Simulation summary

crystal  space group  system  functional  remark  specific surface energy [J/m²]
NbTe2I2 (11-1) surface  #12  -  r²SCAN+rVV10  -  0.2
Ta2SiC  P63/mmc  (20-21) surface  r2SCAN  -  2.2
BaSc2Te4  Pnma  (302) surface  r2SCAN  -  0.5
intermetallic TaNbCu2Al2 (311) surface  #38  -  r2SCAN  -  2.3
Na11AgBiNb3O16 (010) surface  #8  -  r2SCAN  -  0.9
Hf16AgC12S8 (0001) surface  #160  -  r2SCAN  -  0.2
intermetallic Ti8W17Al7 (111) surface  #225  -  r2SCAN  -  2.5
danburite (CaSi2B2O8)  -  (010) surface plane  r2SCAN  -  0.9
strontium tin tungsten oxide (Sr16Sn7WO32)  #10  (110) surface plane  r2SCAN  -  1.0
L10 PtHg (101) surface  -  -  r2SCAN  -  0.9
intermetallic LaAl2 (11-22) surface  #191  -  r2SCAN  -  1.1
CaLaSiO3N (011) surface  #62  -  r2SCAN  -  1.3
Sc2B3C  P6/mmm  (20-21) surface  r2SCAN  -  2.4
intermetallic Pd3Au3Zn2Al4 (100) surface  #123  -  r2SCAN  -  1.0
Na2S2O7 (11-1) surface  #5  -  r2SCAN  -  0.2
Cu2ZnSiTe2Se2  C2  (30-1) surface  r2SCAN  -  0.4
Zr7Sn15TaTcO48 (1-11) surface  #1  -  r2SCAN  -  1.2
wurtz-stannite Li2CdSiS4 (110) surface  -  -  r2SCAN  -  0.3
calcium copper vanadium oxide (CaCu5V2O12)  #5  (110) surface plane  r2SCAN  -  0.8
titanium arsenide (Ti4As3)  #220  (100) surface plane  r2SCAN  -  1.3
intermetallic BaSn2Bi (11-20) surface  #166  -  r²SCAN+rVV10  -  0.6
intermetallic ZrTaRu2 (311) surface  #123  -  r2SCAN  -  2.2
intermetallic Sc2WAl3 (111) surface  #63  -  r2SCAN  -  1.8
CsNdTe2  R-3m  (0001) surface  r²SCAN+rVV10  -  0.4
zirconium niobium nitride (ZrNbN2)  #129  (111) surface plane  r2SCAN  -  1.7
chalcopyrite AgAlS2  I-42d  (101) surface  r²SCAN+rVV10  -  0.7
antiperovskite Ca3AuN (110) surface  -  -  r2SCAN  -  0.8
intermetallic Rb2Na (11-26) surface  #194  -  r²SCAN+rVV10  perhaps lowered by a distortion  0.1
Al2GeO5 (10-1) surface  #9  -  r2SCAN  may be polar  1.7
beta-CdP2 (112) surface  -  -  r2SCAN  -  0.7
NbRe2N2  P63/mmc  (20-23) surface  r2SCAN  -  2.7
lithium copper oxide (LiCuO2)  #11  (100) surface plane  r²SCAN+U+rVV10  -  0.3